Pb₃SnSe₄ (C2/m, #12) / LDA / calculated VBM–CBM gap: 0.0 eV
Mn₂IrRh₂PtAlGa (I2₁2₁2₁, #24) / HSE06 / calculated VBM–CBM gap: 0.0 eV
Sn₂AsTe (R3m, #160), (112̄0) facet, film thickness 6.1 Å / HSE06 / calculated VBM–CBM gap: 0.0 eV
Fe5Pt4Ni (Pmmm), (110) surface, 6.5 Å film / PBEsol / calculated VBM–CBM gap: 0.0 eV
In5Ge, (010) film, about 8 Å thick / r2SCAN / calculated VBM–CBM gap: 0.0 eV
Hg₃SeTe₂ (Imm2, #44) / HSE06 / calculated VBM–CBM gap: 0.0 eV
TiTaSn, (001)-cut slab, around 7 angstroms thick, outermost tin swapped out for lead / HSE06 / calculated VBM–CBM gap: 0.0 eV
Ta₂PtAl₃ (P6₃/mmc, #194) / PBEsol+SOC / calculated VBM–CBM gap: 0.0 eV
Mg2NiBr6 (C2/m) / rVV10 / calculated VBM–CBM gap: 0.9 eV
ordered In₀.₅Al₀.₅P₀.₂₅As₀.₇₅ (P4̄m2, #115) / GW (G₀W₀@HSE06) / calculated VBM–CBM gap: 1.9 eV
Hf₄AlP (P4/mcc, #124), (101) facet, film thickness 4.1 Å / HSE06 / calculated VBM–CBM gap: 0.0 eV
LaPdGeN (P4/nmm, #129), (100) facet, film thickness 5.9 Å / HISS / calculated VBM–CBM gap: 0.0 eV
CsLuTe₂ (R3̄m, #166), (112̄0) facet, film thickness 4.4 Å / HSE06 / calculated VBM–CBM gap: 3.0 eV
Ga5As4Sb (I-4), (100) surface, 18.2 Å film / vdW-DF2 / calculated VBM–CBM gap: 0.9 eV
BaIn₄Sb₂ (C2/m, #12), (010) facet, film thickness 12.7 Å / HSE06 / calculated VBM–CBM gap: 0.0 eV
Ni₂Co₅Ru₃ (Amm2, #38) / r2SCAN / calculated VBM–CBM gap: 0.0 eV